Relaxed structures from a DFT study of Nb on Si's site at the C core of the Lomer edge dislocation in SiC (F-43m)

They can include metastable forms and reference structures, such as a clean host or a free molecule. Learned potentials proposed many of the starting structures, and made any amorphous part.

The defect in the dipole's cell (C280NbSi279, net moment 0.9 μB), relaxed in r2SCAN:
560
Lattice="15.3561 -15.482 -1.5404 15.3562 15.482 1.5401 0 0 12.3218" pbc="T T T"
Si 15.314 -13.83 0
C 13.915 -12.662 0
C 16.97 -12.732 0.001
Si 15.751 -9.394 0
Si 18.833 -9.44 0.001
Si 12.737 -9.321 0
Si 9.728 -9.209 0
C 20.432 -8.351 0.001
C 14.277 -8.265 0
C 17.315 -8.302 0.001
C 8.188 -8.196 0
C 11.272 -8.209 0
Si 6.649 -5.162 0
Si 9.726 -5.159 0
Si 12.734 -5.064 0
Si 15.734 -4.979 0.001
Si 18.824 -4.941 0.001
Si 21.966 -4.88 0.001
Si 25.118 -4.883 0
C 8.188 -4.176 0
C 5.178 -4.06 0
C 11.196 -4.056 0
C 14.165 -3.903 0
C 17.217 -3.855 0
C 20.341 -3.787 0.001
C 26.745 -3.793 0
C 23.542 -3.693 0
Si 7.039 -1.039 0
Si 9.337 -1.036 0
Si 4.181 -0.682 0.002
Si 12.199 -0.672 0
Si 1.126 -0.591 0.002
Si 15.25 -0.577 0
Si 18.355 -0.511 0.001
Si 28.728 -0.525 0.002
Si 21.549 -0.363 0.001
Si 25.529 -0.372 0.002
C 15.066 -14.915 1.537
Si 14.069 -11.574 1.535
Si 17.129 -11.636 1.533
C 18.76 -10.561 1.541
C 15.665 -10.496 1.523
C 12.678 -10.38 1.54
Si 8.187 -7.183 1.54
Si 11.272 -7.186 1.539
Si 14.286 -7.187 1.533
Si 17.329 -7.181 1.535
Si 20.438 -7.197 1.54
Si 23.543 -7.206 1.54
C 6.641 -6.177 1.54
C 9.735 -6.176 1.54
C 12.777 -6.115 1.539
C 15.788 -6.078 1.54
C 18.87 -6.069 1.54
C 21.989 -6.035 1.541
Si 8.188 -3.173 1.54
Si 5.252 -3.019 1.54
Si 11.125 -3.011 1.539
Si 14.042 -2.814 1.539
Si 17.097 -2.749 1.539
Si 20.258 -2.658 1.539
Si 26.827 -2.671 1.54
Si 23.54 -2.537 1.54
C 6.771 -2.049 1.54
C 9.603 -2.046 1.54
C 3.931 -1.763 1.54
C 12.446 -1.755 1.54
C 15.466 -1.666 1.54
C 18.562 -1.607 1.54
C 28.526 -1.618 1.54
C 21.774 -1.476 1.54
C 25.311 -1.485 1.54
Si 6.239 1.435 1.541
Si 10.144 1.435 1.54
Si 3.053 1.591 1.541
Si 13.328 1.599 1.54
Si 16.416 1.664 1.54
Si 27.643 1.748 1.54
Si 19.435 1.76 1.54
Si 22.251 2.086 1.541
Si 24.828 2.081 1.54
C 8.185 2.41 1.54
C 4.78 2.654 1.541
C 11.595 2.657 1.539
C 14.762 2.759 1.539
C 17.814 2.832 1.54
C 20.699 3.05 1.541
C 26.386 3.043 1.54
C 23.543 3.321 1.541
Si 6.624 5.945 1.541
Si 9.752 5.943 1.54
Si 12.901 6.038 1.539
Si 15.981 6.084 1.54
Si 18.991 6.163 1.54
Si 22.001 6.274 1.54
C 8.186 7.11 1.54
C 11.297 7.129 1.54
C 14.416 7.178 1.54
C 17.453 7.218 1.54
C 20.46 7.275 1.54
Si 18.996 10.408 1.54
Si 12.908 10.53 1.54
Si 15.998 10.49 1.54
C 14.515 11.619 1.54
C 17.567 11.573 1.54
Si 15.747 -9.389 3.033
Si 15.309 -13.837 3.075
C 13.9 -12.679 3.065
C 16.974 -12.743 3.067
Si 18.835 -9.439 3.076
Si 12.733 -9.323 3.076
Si 9.726 -9.209 3.08
C 14.275 -8.265 3.075
C 17.315 -8.301 3.08
C 20.432 -8.35 3.082
C 8.188 -8.195 3.081
C 11.271 -8.209 3.08
Si 6.649 -5.162 3.081
Si 9.726 -5.159 3.08
Si 12.734 -5.061 3.074
Si 15.735 -4.974 3.074
Si 18.832 -4.929 3.071
Si 21.97 -4.877 3.079
Si 25.12 -4.883 3.08
C 8.188 -4.176 3.08
C 5.178 -4.06 3.081
C 11.196 -4.055 3.079
C 14.165 -3.902 3.079
C 17.219 -3.853 3.079
C 20.347 -3.781 3.077
C 26.746 -3.793 3.08
C 23.544 -3.693 3.08
Si 7.039 -1.039 3.081
Si 9.338 -1.036 3.08
Si 4.181 -0.683 3.08
Si 12.2 -0.673 3.08
Si 1.126 -0.591 3.079
Si 15.251 -0.578 3.08
Si 18.355 -0.512 3.081
Si 28.728 -0.525 3.079
Si 21.548 -0.364 3.08
Si 25.529 -0.372 3.079
C 5.897 0.377 3.081
C 10.48 0.377 3.08
C 2.801 0.507 3.078
C 13.578 0.517 3.079
C 16.666 0.579 3.08
C 19.761 0.676 3.08
C 27.319 0.662 3.077
C 22.722 1.07 3.081
C 24.358 1.065 3.08
Si 8.189 3.579 3.08
Si 4.912 3.762 3.08
Si 11.468 3.763 3.079
Si 14.606 3.852 3.08
Si 17.655 3.919 3.08
Si 20.606 4.1 3.081
Si 26.475 4.094 3.08
Si 23.541 4.286 3.081
C 6.595 4.784 3.081
C 9.777 4.782 3.08
C 12.97 4.922 3.079
C 16.066 4.994 3.08
C 19.052 5.109 3.081
C 22.013 5.27 3.081
C 25.074 5.267 3.081
Si 11.294 8.278 3.08
Si 14.404 8.288 3.08
Si 17.443 8.285 3.08
Si 20.458 8.295 3.081
C 9.742 9.445 3.081
C 12.863 9.406 3.08
C 15.942 9.399 3.08
C 18.953 9.363 3.08
Si 14.634 12.718 3.08
Si 17.691 12.656 3.08
C 16.267 13.806 3.08
C 15.631 -10.575 4.502
C 15.066 -14.911 4.62
Si 17.145 -11.667 4.601
Si 14.033 -11.611 4.599
C 18.758 -10.557 4.622
C 12.671 -10.385 4.617
Si 8.186 -7.183 4.62
Si 11.271 -7.186 4.618
Si 14.287 -7.169 4.591
Si 20.448 -7.192 4.617
Si 23.548 -7.206 4.62
Si 17.357 -7.144 4.591
C 6.641 -6.176 4.621
C 9.736 -6.176 4.621
C 12.775 -6.111 4.616
C 15.795 -6.074 4.618
C 18.889 -6.047 4.609
C 21.995 -6.032 4.621
Si 8.188 -3.173 4.621
Si 5.251 -3.018 4.621
Si 11.126 -3.012 4.62
Si 14.043 -2.815 4.62
Si 17.098 -2.75 4.62
Si 20.259 -2.658 4.62
Si 26.828 -2.671 4.62
Si 23.541 -2.537 4.621
C 6.771 -2.049 4.621
C 9.604 -2.047 4.621
C 3.93 -1.76 4.621
C 12.447 -1.757 4.62
C 15.467 -1.668 4.62
C 18.563 -1.608 4.621
C 28.527 -1.616 4.62
C 21.774 -1.477 4.621
C 25.313 -1.484 4.62
Si 6.241 1.434 4.621
Si 10.145 1.435 4.62
Si 3.058 1.584 4.615
Si 13.328 1.599 4.62
Si 16.416 1.663 4.62
Si 27.634 1.739 4.613
Si 19.435 1.76 4.621
Si 22.249 2.085 4.621
Si 24.825 2.08 4.62
C 8.185 2.409 4.62
C 4.78 2.654 4.621
C 11.596 2.656 4.619
C 14.762 2.759 4.62
C 17.814 2.832 4.62
C 20.698 3.05 4.621
C 26.382 3.04 4.619
C 23.541 3.321 4.621
Si 6.625 5.945 4.62
Si 9.753 5.943 4.62
Si 12.901 6.038 4.62
Si 15.981 6.084 4.62
Si 18.991 6.163 4.621
Si 22 6.274 4.621
C 8.187 7.111 4.621
C 11.298 7.129 4.62
C 14.416 7.178 4.62
C 17.453 7.218 4.621
C 20.46 7.275 4.621
Si 18.996 10.408 4.621
Si 12.908 10.53 4.62
Si 15.998 10.49 4.621
C 14.515 11.619 4.621
C 17.567 11.573 4.621
Si 15.309 -13.834 6.161
C 13.907 -12.667 6.161
C 16.967 -12.726 6.161
Nb 15.819 -9.426 6.161
Si 18.885 -9.438 6.162
Si 12.706 -9.344 6.162
Si 9.719 -9.211 6.161
C 20.461 -8.345 6.162
C 8.185 -8.195 6.161
C 11.265 -8.209 6.161
C 14.217 -8.22 6.163
C 17.449 -8.192 6.161
Si 6.649 -5.162 6.161
Si 9.727 -5.159 6.161
Si 12.736 -5.063 6.161
Si 15.736 -4.976 6.161
Si 18.832 -4.932 6.162
Si 21.971 -4.877 6.162
Si 25.12 -4.883 6.161
C 8.188 -4.177 6.161
C 5.178 -4.06 6.161
C 11.198 -4.057 6.161
C 14.167 -3.904 6.161
C 17.22 -3.855 6.161
C 20.346 -3.783 6.162
C 26.747 -3.793 6.161
C 23.544 -3.692 6.161
Si 7.039 -1.039 6.161
Si 9.338 -1.036 6.161
Si 4.18 -0.68 6.162
Si 12.2 -0.673 6.161
Si 1.126 -0.589 6.161
Si 15.251 -0.579 6.161
Si 18.355 -0.513 6.161
Si 28.727 -0.524 6.16
Si 21.548 -0.365 6.161
Si 25.529 -0.372 6.161
C 5.897 0.377 6.162
C 10.48 0.377 6.16
C 2.799 0.513 6.161
C 13.579 0.516 6.16
C 16.666 0.578 6.161
C 19.761 0.675 6.161
C 27.32 0.664 6.16
C 22.721 1.07 6.161
C 24.357 1.065 6.161
Si 8.191 3.578 6.161
Si 4.916 3.759 6.161
Si 11.468 3.762 6.16
Si 14.607 3.851 6.16
Si 17.654 3.918 6.16
Si 20.605 4.1 6.161
Si 26.464 4.089 6.158
Si 23.538 4.285 6.161
C 6.597 4.784 6.162
C 9.778 4.782 6.16
C 12.97 4.922 6.16
C 16.065 4.994 6.16
C 19.052 5.109 6.161
C 22.011 5.27 6.161
C 25.07 5.267 6.161
Si 11.296 8.278 6.161
Si 14.405 8.288 6.16
Si 17.443 8.285 6.161
Si 20.458 8.295 6.161
C 9.744 9.446 6.161
C 12.864 9.406 6.161
C 15.943 9.399 6.161
C 18.953 9.363 6.161
Si 14.634 12.719 6.161
Si 17.691 12.657 6.161
C 16.267 13.809 6.161
C 15.066 -14.911 7.702
Si 17.145 -11.667 7.722
Si 14.032 -11.611 7.724
C 18.757 -10.557 7.702
C 12.67 -10.385 7.705
Si 8.186 -7.183 7.702
Si 11.271 -7.186 7.704
Si 14.287 -7.169 7.732
Si 20.449 -7.192 7.707
Si 23.548 -7.206 7.702
Si 17.356 -7.144 7.732
C 6.641 -6.176 7.701
C 9.736 -6.176 7.701
C 12.775 -6.11 7.706
C 15.794 -6.074 7.705
C 18.889 -6.048 7.714
C 21.995 -6.032 7.703
Si 8.188 -3.173 7.701
Si 5.251 -3.018 7.701
Si 11.126 -3.012 7.701
Si 14.043 -2.815 7.702
Si 17.098 -2.75 7.703
Si 20.259 -2.659 7.704
Si 26.828 -2.671 7.701
Si 23.541 -2.537 7.702
C 6.771 -2.049 7.701
C 9.604 -2.047 7.701
C 3.93 -1.76 7.702
C 12.447 -1.757 7.701
C 15.467 -1.668 7.701
C 18.563 -1.608 7.702
C 28.527 -1.615 7.701
C 21.774 -1.477 7.702
C 25.313 -1.484 7.701
Si 6.241 1.434 7.702
Si 10.145 1.435 7.701
Si 3.055 1.59 7.702
Si 13.328 1.599 7.7
Si 16.416 1.663 7.701
Si 27.635 1.741 7.701
Si 19.434 1.76 7.701
Si 22.249 2.085 7.702
Si 24.824 2.079 7.701
C 8.185 2.409 7.701
C 4.78 2.655 7.702
C 11.596 2.656 7.7
C 14.762 2.759 7.7
C 17.813 2.832 7.701
C 20.698 3.05 7.702
C 26.381 3.041 7.701
C 23.541 3.321 7.701
Si 6.642 5.944 7.702
Si 9.758 5.943 7.701
Si 12.903 6.038 7.7
Si 15.982 6.084 7.701
Si 18.991 6.163 7.701
Si 21.998 6.274 7.701
C 8.196 7.111 7.701
C 11.3 7.129 7.701
C 14.417 7.178 7.701
C 17.453 7.218 7.701
C 20.459 7.275 7.701
Si 18.996 10.409 7.701
Si 12.909 10.53 7.701
Si 15.998 10.491 7.701
C 14.515 11.62 7.701
C 17.567 11.574 7.701
C 15.629 -10.574 7.82
Si 15.309 -13.837 9.247
Si 18.835 -9.439 9.248
Si 12.733 -9.323 9.246
Si 9.726 -9.209 9.242
C 20.432 -8.35 9.242
C 14.275 -8.265 9.248
C 17.315 -8.301 9.243
C 8.188 -8.195 9.242
C 11.271 -8.209 9.241
Si 6.649 -5.162 9.242
Si 9.726 -5.159 9.242
Si 12.733 -5.061 9.248
Si 15.735 -4.974 9.249
Si 21.97 -4.877 9.244
Si 25.12 -4.883 9.242
C 8.188 -4.176 9.241
C 5.178 -4.06 9.242
C 11.195 -4.055 9.242
C 14.165 -3.902 9.243
C 17.219 -3.853 9.244
C 20.347 -3.781 9.246
C 26.746 -3.793 9.241
C 23.544 -3.692 9.242
Si 7.039 -1.039 9.241
Si 9.338 -1.036 9.241
Si 4.18 -0.68 9.242
Si 12.2 -0.673 9.241
Si 1.126 -0.589 9.242
Si 15.251 -0.578 9.242
Si 18.355 -0.512 9.242
Si 28.727 -0.524 9.242
Si 21.548 -0.364 9.243
Si 25.529 -0.372 9.242
C 5.897 0.377 9.242
C 10.48 0.377 9.241
C 2.799 0.513 9.242
C 13.578 0.517 9.24
C 16.665 0.578 9.241
C 19.761 0.676 9.241
C 27.32 0.664 9.243
C 22.721 1.07 9.242
C 24.357 1.065 9.242
Si 8.191 3.578 9.242
Si 4.916 3.759 9.243
Si 11.468 3.762 9.241
Si 14.606 3.852 9.24
Si 17.654 3.919 9.241
Si 20.605 4.1 9.242
Si 26.464 4.089 9.244
Si 23.538 4.285 9.242
C 6.597 4.784 9.242
C 9.778 4.782 9.241
C 12.97 4.922 9.24
C 16.065 4.994 9.241
C 19.052 5.109 9.241
C 22.011 5.27 9.242
C 25.07 5.267 9.242
Si 11.296 8.278 9.241
Si 14.405 8.288 9.241
Si 17.443 8.285 9.241
Si 20.458 8.295 9.242
C 9.744 9.446 9.242
C 12.864 9.406 9.241
C 15.943 9.399 9.241
C 18.953 9.363 9.241
Si 14.634 12.719 9.241
Si 17.691 12.657 9.241
C 16.267 13.809 9.241
C 13.899 -12.68 9.257
C 16.974 -12.742 9.256
Si 15.746 -9.389 9.289
Si 18.832 -4.929 9.252
C 15.066 -14.915 10.785
Si 14.069 -11.574 10.787
Si 17.129 -11.636 10.79
C 18.76 -10.561 10.783
C 15.666 -10.496 10.8
C 12.678 -10.38 10.782
Si 8.187 -7.183 10.782
Si 11.272 -7.186 10.783
Si 14.286 -7.187 10.79
Si 17.329 -7.181 10.789
Si 20.437 -7.198 10.784
Si 23.543 -7.206 10.782
C 6.641 -6.177 10.782
C 9.735 -6.176 10.782
C 12.777 -6.115 10.783
C 15.788 -6.078 10.783
C 18.87 -6.069 10.784
C 21.989 -6.035 10.782
Si 8.188 -3.173 10.782
Si 5.251 -3.018 10.782
Si 11.125 -3.011 10.783
Si 14.042 -2.814 10.783
Si 17.097 -2.749 10.784
Si 20.258 -2.658 10.785
Si 26.827 -2.671 10.782
Si 23.54 -2.537 10.783
C 6.771 -2.049 10.782
C 9.603 -2.046 10.782
C 3.93 -1.76 10.782
C 12.446 -1.755 10.782
C 15.466 -1.666 10.782
C 18.562 -1.607 10.783
C 28.526 -1.616 10.782
C 21.774 -1.476 10.784
C 25.313 -1.484 10.782
Si 6.241 1.434 10.782
Si 10.144 1.435 10.781
Si 3.058 1.585 10.788
Si 13.328 1.599 10.781
Si 16.416 1.664 10.781
Si 27.634 1.739 10.789
Si 19.435 1.76 10.782
Si 22.249 2.086 10.783
Si 24.825 2.08 10.783
C 8.186 2.409 10.782
C 4.78 2.654 10.783
C 11.596 2.656 10.78
C 14.762 2.759 10.781
C 17.814 2.832 10.781
C 20.698 3.05 10.782
C 26.382 3.04 10.783
C 23.541 3.321 10.782
Si 6.625 5.945 10.783
Si 9.753 5.943 10.782
Si 12.901 6.038 10.781
Si 15.981 6.084 10.781
Si 18.991 6.163 10.782
Si 22 6.274 10.782
C 8.187 7.111 10.782
C 11.298 7.129 10.781
C 14.416 7.177 10.781
C 17.453 7.218 10.781
C 20.46 7.275 10.782
Si 18.996 10.409 10.782
Si 12.908 10.53 10.781
Si 15.998 10.491 10.781
C 14.515 11.62 10.782
C 17.566 11.574 10.782
C 5.897 0.377 12.323
C 10.48 0.378 12.321
C 2.8 0.508 12.325
C 13.578 0.517 12.321
C 16.665 0.579 12.321
C 19.761 0.676 12.322
C 27.319 0.662 12.326
C 22.722 1.071 12.323
C 24.358 1.065 12.323
Si 8.189 3.579 12.322
Si 4.912 3.762 12.324
Si 11.467 3.763 12.321
Si 14.606 3.852 12.321
Si 17.655 3.919 12.322
Si 20.606 4.101 12.322
Si 26.475 4.094 12.322
Si 23.541 4.286 12.322
C 6.595 4.783 12.323
C 9.777 4.782 12.321
C 12.97 4.922 12.321
C 16.065 4.994 12.321
C 19.052 5.109 12.322
C 22.013 5.27 12.322
C 25.074 5.267 12.322
Si 11.294 8.278 12.322
Si 14.404 8.288 12.321
Si 17.442 8.285 12.322
Si 20.458 8.295 12.322
C 9.742 9.445 12.322
C 12.862 9.406 12.321
C 15.942 9.399 12.321
C 18.953 9.363 12.322
Si 14.634 12.719 12.322
Si 17.691 12.657 12.322
C 16.266 13.809 12.322
